Task: estimate the r²SCAN-L result for CsAuC2 (P42/mmc).
Answer: formation energy 0.03 eV/atom

Q: What does PET-OMAD-S (machine-learned potential) give for monoclinic GaB3P4 (#8)?
A: The formation energy is -0.23 eV/atom.